First-principles data

A C interstitial (C_i) in As1 Ga1 (charge 0, spin 1, about Cs symmetry, nucleus: C with 1 As at 1.84 Å and 2 Ga at 1.97 Å, part of the defect and with the most spin) was studied in r2SCAN on HSE06 geometries (remark: in a test radical the isotropic part was over 25% off the all-electron value), where its ¹³C Fermi contact term a equals 81.8 MHz and its dipolar ¹³C hyperfine coupling constant T (A∥ = a_iso + 2T) equals 30.0 MHz.
A N interstitial (N_i) in 3C-SiC [F-43m] (3C polytype, charge 0, spin 1/2, about C2v symmetry, nucleus: C with 4 Si at 1.85 to 1.89 Å, 2.79 Å from the atom with the most spin, mean of 4 alike) was studied in PBEsol on HSE06 geometries, where its ¹³C Fermi contact term a equals 15.3 MHz, its dipolar ¹³C hyperfine coupling constant T (A∥ = a_iso + 2T) equals 2.85 MHz and its Voronoi spin population of the atom equals 0.027 electrons.
A vacancy–O defect pair (Vac_C–O_C) in cubic diamond (C) (charge -1, spin 3/2, about Cs symmetry, nucleus: C with 3 C at 1.48 Å, with the most spin) was studied in DD-PBE0 on HSE06 geometries (remark: the ground state is unsure), where its ¹³C Fermi contact term a equals 57.1 MHz, its dipolar ¹³C hyperfine coupling constant T (A∥ = a_iso + 2T) equals 25.3 MHz and its Voronoi spin population of the atom equals 0.640 electrons.
A N–C defect pair (N_i–C_i) in Si (charge 0, spin 1/2, about Cs symmetry, nucleus: C with 3 Si at 1.79 to 1.84 Å, part of the defect and with the most spin) was studied in HSE06 hybrid DFT, where its ¹³C Fermi contact term a equals 51.0 MHz, its dipolar ¹³C hyperfine coupling constant T (A∥ = a_iso + 2T) equals 49.1 MHz, its Voronoi spin population of the atom equals 0.566 electrons, its PAW-sphere s spin population of the atom equals 0.017 electrons and its local p-channel spin population (PAW-sphere projection) equals 0.279 electrons.
Within HSE06 hybrid DFT, a Si–C defect pair (Si_Hf–C_O) in monoclinic HfO2 (charge +1, spin 1/2, on the O site with 4 Hf at a mean 2.20 Å, about C1 symmetry, nucleus: C with 1 O at 1.44 Å, 1 Si at 1.85 Å and 2 Hf at 2.37 to 2.75 Å, part of the defect and with the most spin) (remark: this charge is never the stable one) is found to have a ¹³C Fermi contact term a of 102 MHz, a dipolar ¹³C hyperfine coupling constant T (A∥ = a_iso + 2T) of 69.0 MHz, a Voronoi spin population of the atom of 0.734 electrons, a PAW-sphere s spin population of the atom of 0.027 electrons and a local p-channel spin population (PAW-sphere projection) of 0.370 electrons.
A H–C defect pair (H_i–C_N) in Al1 N1 (charge -1, spin 1/2, about Cs symmetry, nucleus: C with 1 H at 1.76 Å and 4 Al at 1.91 to 1.96 Å, part of the defect, 1.76 Å from the atom with the most spin) was studied in HSE06 hybrid DFT (remark: this charge is never the stable one), where its ¹³C Fermi contact term a equals 108 MHz, its dipolar ¹³C hyperfine coupling constant T (A∥ = a_iso + 2T) equals 22.9 MHz, its Voronoi spin population of the atom equals 0.243 electrons, its PAW-sphere s spin population of the atom equals 0.019 electrons and its local p-channel spin population (PAW-sphere projection) equals 0.130 electrons.
C on O's site next to N on O's site in alpha-Al2O3 [R-3c] (charge 0, spin 1/2, about C1 symmetry, nucleus: C with 1 N at 1.54 Å and 3 Al at 1.94 to 2.04 Å, part of the defect and with the most spin) was studied in r2SCAN on HSE06 geometries (remark: in a test radical the isotropic part was over 25% off the all-electron value), where its ¹³C Fermi contact term a equals 101 MHz and its dipolar ¹³C hyperfine coupling constant T (A∥ = a_iso + 2T) equals 63.6 MHz.
Within DD-PBE0 on HSE06 geometries, a vacancy–C defect pair (Vac_O–C_Si) in alpha-quartz SiO2 [P3221] (charge +1, spin 1/2, about C1 symmetry, nucleus: C with 3 O at 1.27 to 1.28 Å, part of the defect, 3.67 Å from the atom with the most spin) (remark: this charge is never the stable one) is found to have a ¹³C Fermi contact term a of -0.62 MHz, a dipolar ¹³C hyperfine coupling constant T (A∥ = a_iso + 2T) of 0.65 MHz and a Voronoi spin population of the atom of 0.021 electrons.
An O–C defect pair (O_N–C_Si) in beta-Si3N4 (charge 0, spin 1/2, on the N site with 3 Si at a mean 1.73 Å, about Cs symmetry, nucleus: C with 3 N at 1.44 to 1.46 Å, part of the defect and with the most spin) was studied in PBEsol on HSE06 geometries, where its ¹³C Fermi contact term a equals 158 MHz, its dipolar ¹³C hyperfine coupling constant T (A∥ = a_iso + 2T) equals 64.9 MHz and its Voronoi spin population of the atom equals 0.565 electrons.